Calculated properties

RPBE on PBEsol geometries gives interstitial F at the 1/2⟨111⟩ edge dislocation in molybdenum in Im-3m, #229 (b = 1/2⟨111⟩, ξ ∥ ⟨112⟩, (110) glide plane, defect repeated periodically every 7.7 Å along the line) (remark: the same calculation in r2SCAN missed its lab check in other metals) a defect–dislocation interaction energy, with attraction counted as positive of 2.84 eV.
HSE06 on r2SCAN geometries gives Ga on Si's site at the 90° Shockley partial in elemental silicon in Fd-3m, #227 (Burgers vector 1/6⟨112⟩, line along ⟨110⟩, glide plane (111), core structure: glide set, with the double-period reconstruction, one defect per 15.4 Å of line) (remark: the same calculation in r2SCAN missed its lab check) an E<sub>b</sub> to the dislocation (q = -1, E<sub>b</sub> > 0 attractive) of 0.41 eV.
dielectric-dependent r2SCAN hybrid on r2SCAN geometries predicts that Ti on Si's site at the C core of the Frank partial of vacancy type in SiC in P63mc (4H polytype, Burgers vector 1/4[0001], line along ⟨11-20⟩, fault plane (0001), lowest core structure found, one defect per 12.3 Å of line) (remark: the same calculation in r2SCAN missed its lab check in Si) has an E<sub>b</sub> to the dislocation (q = 0, E<sub>b</sub> > 0 attractive) of 1.79 eV.
RPBE on PBEsol geometries gives Bi on W's site at the 1/2⟨111⟩ 71° mixed dislocation in wolfram in Im-3m, #229 (b = 1/2⟨111⟩, ξ ∥ ⟨111⟩, (110) glide plane, defect repeated periodically every 8.2 Å along the line) (remark: the same calculation in r2SCAN missed its lab check) a defect–dislocation interaction energy, with attraction counted as positive of 2.06 eV.
DFT (r2SCAN) predicts that Al on Ge's site at the 30° Shockley partial in germanium in Fd-3m, #227 (Burgers vector 1/6⟨112⟩, line along ⟨110⟩, glide plane (111), core structure: glide set, with its core atoms paired along the line, one defect per 16.1 Å of line) (remark: this method missed its lab check in Si) has an E<sub>b</sub> to the dislocation (q = -1, E<sub>b</sub> > 0 attractive) of 0.22 eV.
dielectric-dependent r2SCAN hybrid on r2SCAN geometries gives Mg on Ga's site at the threading screw (c-type) dislocation in gallium mononitride in P6<sub>3</sub>mc, #186 (b = [0001], line direction [0001], lowest-energy core found, one defect every 10.4 Å along the line) (remark: the same calculation in r2SCAN missed its lab check in Si) a binding energy to the dislocation (positive = attractive) for a mid-gap Fermi level, charge state 0 at the core and -1 in the bulk of 0.83 eV.
DFT (r2SCAN) gives Si on As's site at the As core of the 30° Shockley partial in gallium monoarsenide in F-43m, #216 (Burgers vector 1/6⟨112⟩, line along ⟨110⟩, glide plane (111), core structure: glide set, with its core atoms paired along the line, one defect per 16.0 Å of line) (remark: this method missed its lab check in Si; includes the potential of a charged line, which depends on the cell) an E<sub>b</sub> to the dislocation (q = -1, E<sub>b</sub> > 0 attractive) of 0.61 eV.
DFT (PBEsol) gives Sb on Ru's site at the prismatic ⟨a⟩ edge dislocation in elemental ruthenium in P6<sub>3</sub>/mmc, #194 (dislocation with 1/3⟨11-20⟩ Burgers vector on the (1-100) slip plane, line sense along [0001], supercell length 8.5 Å per defect along the line) (remark: the same calculation in r2SCAN missed its lab check in other metals) a defect–dislocation interaction energy, with attraction counted as positive of 1.97 eV.
r2SCAN on PBEsol geometries predicts that Ni on Cu's site at the 1/2⟨110⟩ edge dislocation in copper in Fm-3m, #225 (b = 1/2⟨110⟩, ξ ∥ ⟨112⟩, (111) glide plane, defect repeated periodically every 8.7 Å along the line) (remark: this method missed its lab check) has a defect–dislocation interaction energy, with attraction counted as positive of 0.03 eV.
DFT (PBEsol) predicts that Au on Rh's site at the 1/2⟨110⟩ edge dislocation in elemental rhodium in Fm-3m, #225 (b = 1/2⟨110⟩, ξ ∥ ⟨112⟩, (111) glide plane, defect repeated periodically every 9.3 Å along the line) (remark: the same calculation in r2SCAN missed its lab check in other metals) has a defect–dislocation interaction energy, with attraction counted as positive of 0.47 eV.
r2SCAN on RPBE geometries predicts that Ga on Co's site at the basal ⟨a⟩ edge dislocation in cobalt metal in P6<sub>3</sub>/mmc, #194 (dislocation with 1/3⟨11-20⟩ Burgers vector on the (0001) slip plane, line parallel to ⟨1-100⟩, supercell length 8.7 Å per defect along the line) (remark: this method missed its lab check in other metals; this method wrongly puts fcc cobalt below hcp) has a defect–dislocation interaction energy, with attraction counted as positive of 0.01 eV.